Calculations on Al3PAsSb (#8) with DFT (PBEsol) yield a V/N of 24.0 A^3/atom.
Calculations on the magnesium niobium oxide Mg2Nb2O7 (#12) with DFT (PBEsol) yield a V/N of 13.5 A^3/atom.
With r2SCAN meta-GGA, we obtain for the Mg-La-In compound Mg2La3In (#65) a V/N of 31.4 A^3/atom.
Calculations on ordered Sn0.1875Si0.3125Ge0.5 (#160) with r2SCAN meta-GGA yield a V/N of 24.0 A^3/atom.